Computed values

At the transition-state theory on HSE06-D3(BJ)//r²SCAN+rVV10 level, the reaction Mo(PhEt)(PhEt·H)* + H2 → Mo(PhEt·H)(H2)* + PhEt (with the co-reactant's H-H bond parted) on amorphous TiO2 surface with an OH density of 4.1 nm⁻² and chemisorbed O-Mo(PhEt)(PhEt·H)* formed when Mo(PhEt)2 reacts at O-H* with H transferred to one ethylbenzene ligand (1.46 nm² slab cell, gas phase at 10 Pa) (remark: not checked against measurements; a higher saddle may lie on the way; a lower path may exist; an unconfirmed saddle; from a constrained structure, not a true saddle; its electronic state is in doubt; one patch of a glass that a learned potential made; the precursor's own reaction is doubtful) shows a log10 of the rate constant of the reaction from the adsorbed state in s⁻¹ (250 °C) of -1.3.

At the transition-state theory on optB88-vdW//r²SCAN+rVV10 level, the reaction N-H* + MoCp2H2 → N-MoH2(C5H5)* + CpH (MoCp2H2 = bis(cyclopentadienyl)dihydridomolybdenum) at a full inhibitor layer of acetic acid (bound by AcOH + NH2* → C2H3O2* + NH3; 4.3 per nm²), less one molecule per cell, on NH2/NH-terminated amorphous Si3N4 (4.3 NH2/nm², 4.3 NH/nm²) (1.16 nm² slab cell, gas phase at 10 Pa) (remark: not checked against measurements; its edge-sharing tetrahedra may be unusually reactive; one patch of a glass that a learned potential made; the slab has a lower form; with estimated vibrations) shows a log10 of the rate constant of the reaction from the adsorbed state in s⁻¹ (250 °C) of -20.6.

According to transition-state theory on optB88-vdW//r²SCAN+rVV10, the reaction [C6H5N]H* + Ru(EtCp)(NC4H4) → [C6H5N]Ru(NC4H4)* + EtCpH (Ru(EtCp)(NC4H4) = (ethylcyclopentadienyl)(pyrrolyl)ruthenium) at a full inhibitor layer of aniline (bound by aniline → C6H6N* + ½ H2; 5.4 per nm²), less one molecule per cell, on bare Cu(111) (1.48 nm² cell, gas at 10 Pa) (remark: not checked against measurements; a lower path may exist; from a constrained structure, not a true saddle; with estimated vibrations) has a log10 of the rate constant of the reaction from the adsorbed state in s⁻¹ (250 °C) of -45.7.

At the transition-state theory on optB88-vdW//r²SCAN+rVV10 level, the reaction MoCl5 → MoCl5* (between the inhibitors) at a full inhibitor layer of CF3C2H4SH (bound by CF3C2H4SH → C3H4SF3* + ½ H2; 6.1 per nm²), less one molecule per cell, on bare W(110) slab (1.48 nm² slab cell, gas phase at 10 Pa) (remark: not checked against measurements; from a constrained structure, not a true saddle; the inhibitors move aside, over an unknown barrier; the reference layer relaxed to a lower form; the top may be a constrained point on the way into the layer; with estimated vibrations) shows a log10 of the rate constant of the reaction from the adsorbed state in s⁻¹ (400 °C) of -0.1.

At the transition-state theory on rev-vdW-DF2//r²SCAN+rVV10 level, the reaction MoOCl3* + H2 → MoHCl3(OH)* on hydroxylated m-ZrO2(-111) at a bridging OH density of 4.5 per nm², functionalised by O-H* + MoOCl4 → O-MoOCl3* + HCl (1.33 nm² slab cell, gas phase at 10 Pa) (remark: not checked against measurements; with estimated vibrations) shows a log10 of the rate constant of the reaction from the adsorbed state in s⁻¹ (250 °C) of -7.0.

According to transition-state theory on optB88-vdW//r²SCAN+rVV10, the reaction Ta(NtBu)(NMe2)3 → C10H26N4Ta* + H* (by C-H scission; Ta(NtBu)(NMe2)3 = (tert-butylimido)tris(dimethylamido)tantalum) at a full inhibitor layer of aniline (bound by aniline → C6H6N* + ½ H2; 2.6 per nm²) on bare Mo(110) slab (1.54 nm² slab cell, gas phase at 10 Pa) (remark: not checked against measurements; an unconfirmed saddle; with estimated vibrations) has a log10 of the rate constant of the reaction from the adsorbed state in s⁻¹ (250 °C) of -6.4.

At the transition-state theory on rev-vdW-DF2//r²SCAN+rVV10 level, the reaction Mo(CO)5* + H2 → Mo(CO)4(H2)* + CO on methylated amorphous SiO2 (a model of SiOCH), with 2.8 Si-CH3 and 1.4 OH per nm², carrying the product of Mo(CO)6 → Mo(CO)5* + CO (1.45 nm² slab cell, gas phase at 10 Pa) (remark: not checked against measurements; one patch of a glass that a learned potential made; the ligand could probably leave far faster unaided; the slab may have a lower form) shows a log10 of the rate constant of the reaction from the adsorbed state in s⁻¹ (250 °C) of 1.0.

At the transition-state theory on optB88-vdW//r²SCAN+rVV10 level, the reaction MoO2Cl2 → MoO2Cl* + Cl* at a full inhibitor layer of 1,2-ethanedithiol (bound by ethanedithiol → C2H5S2* + ½ H2; 3.4 per nm²) on clean TiN(100) surface (1.78 nm² slab cell, gas phase at 10 Pa) (remark: not checked against measurements; from a constrained structure, not a true saddle; the inhibitors move aside, over an unknown barrier; the reference layer relaxed to a lower form; with estimated vibrations) shows a log10 of the rate constant of the reaction from the adsorbed state in s⁻¹ (400 °C) of 6.1.

At the transition-state theory on rev-vdW-DF2//r²SCAN+rVV10 level, the reaction [C2H3O2]* + CoCp2 → C5H5* + [C2H3O2]Co(C5H5)* (CoCp2 = bis(cyclopentadienyl)cobalt) at a full inhibitor layer of acetic acid (bound by AcOH → C2H3O2* + ½ H2; 6.8 per nm²), less one molecule per cell, on bare Co(0001) slab (1.47 nm² slab cell, gas phase at 10 Pa) (remark: not checked against measurements; an unconfirmed saddle; its electronic state is in doubt; with estimated vibrations) shows a log10 of the rate constant of the reaction from the adsorbed state in s⁻¹ (250 °C) of -5.3.

At the transition-state theory on rev-vdW-DF2//r²SCAN+rVV10 level, the reaction Ru(dmbd)(CO)3 → Ru(dmbd)(CO)2* + CO* (Ru(dmbd)(CO)3 = tricarbonyl(2,3-dimethylbutadiene)ruthenium) on H/Ru(0001) (θ = 1 ML, fcc hollows) (1.01 nm² slab cell, gas phase at 10 Pa) (remark: this method missed its lab check on sticking probabilities; another reaction may be faster; the saddle may be that of another motion; with estimated vibrations) shows a log10 of the rate constant of the reaction from the adsorbed state in s⁻¹ (250 °C) of 4.7.

At the transition-state theory on rev-vdW-DF2//r²SCAN+rVV10 level, the reaction Ru(PhEt)* + H2 → RuH(PhEt)* + H* (with that H on an atom that held the fragment) on amorphous MoO3 with 4.1 OH per nm² (a model of molybdenum's native oxide), carrying the product of Ru(PhEt)(Et-chd) → Ru(PhEt)* + Et-chd (1.46 nm² slab cell, gas phase at 10 Pa) (remark: not checked against measurements; a lower path may exist; a structure isn't fully relaxed; from a constrained structure, not a true saddle; includes a rearrangement of the surface; its electronic state is in doubt; one patch of a glass that a learned potential made; the precursor's own reaction is doubtful; with estimated vibrations) shows a log10 of the rate constant of the reaction from the adsorbed state in s⁻¹ (250 °C) of 5.4.

According to transition-state theory on r²SCAN+rVV10, the reaction Hf(NMe2)4 → C8H23HfN4* + H* (by C-H scission; Hf(NMe2)4 = tetrakis(dimethylamido)hafnium) at a full inhibitor layer of butanal (bound by butanal → C4H7O* + H*; 3.8 per nm²), less one molecule per cell, on bare C54-TiSi2(001) slab (1.57 nm² slab cell, gas phase at 10 Pa) (remark: not checked against measurements; the inhibitors move aside, over an unknown barrier; the slab has a lower form; with estimated vibrations) has a log10 of the rate constant of the reaction from the adsorbed state in s⁻¹ (250 °C) of -3.7 and a log10 of the reaction probability per collision (250 °C) of -13.2.